{"compound": "C16H17NO2", "space_group": "P-1", "method": "r2SCAN+rVV10 shifted to the HSE06 gap", "optical absorption edge at 1 μm⁻¹ (direct transitions only) [eV]": 3.89, "calculated excess of the optical onset over the energy gap [eV]": 0.06, "optical absorption edge at 10 μm⁻¹ (direct transitions only) [eV]": 3.99, "direct absorption coefficient at 589 nm [per μm]": 0.00, "ideal solar cell efficiency for a 0.5 μm thick absorber with direct absorption only [%]": 0.1}
{"compound": "LiMo6Cl13", "space_group": "P-1", "method": "r2SCAN+U shifted to the HSE06 gap", "optical absorption edge at 1 μm⁻¹ (direct transitions only) [eV]": 3.65, "calculated excess of the optical onset over the energy gap [eV]": 0.02, "optical absorption edge at 10 μm⁻¹ (direct transitions only) [eV]": 3.71, "direct absorption coefficient at 589 nm [per μm]": 0.00, "ideal solar cell efficiency for a 0.5 μm thick absorber with direct absorption only [%]": 0.7}
{"compound": "KCaTmBr6", "space_group": "P-31c", "method": "r2SCAN+rVV10 shifted to the HSE06 gap", "remark": "4f levels left out", "optical absorption edge at 1 μm⁻¹ (direct transitions only) [eV]": 5.99, "calculated excess of the optical onset over the energy gap [eV]": 0.08, "optical absorption edge at 10 μm⁻¹ (direct transitions only) [eV]": 6.10, "direct absorption coefficient at 589 nm [per μm]": 0.00, "ideal solar cell efficiency for a 0.5 μm thick absorber with direct absorption only [%]": 0.0}
{"compound": "PrBiO2Cl2", "space_group": "P4mm", "method": "r2SCAN shifted to the HSE06 gap", "remark": "4f levels left out", "optical absorption edge at 1 μm⁻¹ (direct transitions only) [eV]": 3.95, "calculated excess of the optical onset over the energy gap [eV]": 0.36, "optical absorption edge at 10 μm⁻¹ (direct transitions only) [eV]": 5.08, "direct absorption coefficient at 589 nm [per μm]": 0.00, "ideal solar cell efficiency for a 0.5 μm thick absorber with direct absorption only [%]": 0.1}
{"compound": "C4H4CuO6", "space_group": "P2_12_12", "method": "r2SCAN+rVV10 shifted to the HSE06 gap", "optical absorption edge at 1 μm⁻¹ (direct transitions only) [eV]": 4.10, "calculated excess of the optical onset over the energy gap [eV]": 0.07, "optical absorption edge at 10 μm⁻¹ (direct transitions only) [eV]": 5.11, "direct absorption coefficient at 589 nm [per μm]": 0.00, "ideal solar cell efficiency for a 0.5 μm thick absorber with direct absorption only [%]": 0.0}
{"compound": "Cs2ZrBr4F2", "space_group": "C2/m", "method": "r2SCAN+rVV10 shifted to the HSE06 gap", "optical absorption edge at 1 μm⁻¹ (direct transitions only) [eV]": 4.32, "calculated excess of the optical onset over the energy gap [eV]": 0.17, "optical absorption edge at 10 μm⁻¹ (direct transitions only) [eV]": 4.45, "direct absorption coefficient at 589 nm [per μm]": 0.00, "ideal solar cell efficiency for a 0.5 μm thick absorber with direct absorption only [%]": 0.0}
{"compound": "KAgGeF6", "space_group": "P312", "method": "r2SCAN shifted to the HSE06 gap", "optical absorption edge at 1 μm⁻¹ (direct transitions only) [eV]": 6.41, "calculated excess of the optical onset over the energy gap [eV]": 1.46, "optical absorption edge at 10 μm⁻¹ (direct transitions only) [eV]": 8.43, "direct absorption coefficient at 589 nm [per μm]": 0.00, "ideal solar cell efficiency for a 0.5 μm thick absorber with direct absorption only [%]": 0.0}
{"compound": "Sr3S2I2", "space_group": "C2/m", "method": "r2SCAN+rVV10 shifted to the HSE06 gap", "optical absorption edge at 1 μm⁻¹ (direct transitions only) [eV]": 4.38, "calculated excess of the optical onset over the energy gap [eV]": 0.43, "optical absorption edge at 10 μm⁻¹ (direct transitions only) [eV]": 4.64, "direct absorption coefficient at 589 nm [per μm]": 0.00, "ideal solar cell efficiency for a 0.5 μm thick absorber with direct absorption only [%]": 0.0}
{"compound": "C18H24FeN14O6", "space_group": "R-3", "method": "r2SCAN+rVV10 shifted to the HSE06 gap", "optical absorption edge at 1 μm⁻¹ (direct transitions only) [eV]": 3.16, "calculated excess of the optical onset over the energy gap [eV]": 0.02, "optical absorption edge at 10 μm⁻¹ (direct transitions only) [eV]": 4.49, "direct absorption coefficient at 589 nm [per μm]": 0.00, "ideal solar cell efficiency for a 0.5 μm thick absorber with direct absorption only [%]": 0.7}
{"compound": "MgV3(P2O7)2", "space_group": "P21/c", "method": "r2SCAN+U shifted to the HSE06 gap", "optical absorption edge at 1 μm⁻¹ (direct transitions only) [eV]": 4.39, "calculated excess of the optical onset over the energy gap [eV]": 0.79, "optical absorption edge at 10 μm⁻¹ (direct transitions only) [eV]": 5.04, "direct absorption coefficient at 589 nm [per μm]": 0.00, "ideal solar cell efficiency for a 0.5 μm thick absorber with direct absorption only [%]": 0.0}
{"compound": "Ba4AlNbO8", "space_group": "Cmmm", "method": "r2SCAN shifted to the HSE06 gap", "optical absorption edge at 1 μm⁻¹ (direct transitions only) [eV]": 4.38, "calculated excess of the optical onset over the energy gap [eV]": 0.25, "optical absorption edge at 10 μm⁻¹ (direct transitions only) [eV]": 4.75, "direct absorption coefficient at 589 nm [per μm]": 0.00, "ideal solar cell efficiency for a 0.5 μm thick absorber with direct absorption only [%]": 0.0}
{"compound": "Li5CuF8", "space_group": "R-3m", "method": "r2SCAN shifted to the HSE06 gap", "optical absorption edge at 1 μm⁻¹ (direct transitions only) [eV]": 3.84, "calculated excess of the optical onset over the energy gap [eV]": 0.25, "optical absorption edge at 10 μm⁻¹ (direct transitions only) [eV]": 4.08, "direct absorption coefficient at 589 nm [per μm]": 0.00, "ideal solar cell efficiency for a 0.5 μm thick absorber with direct absorption only [%]": 0.2}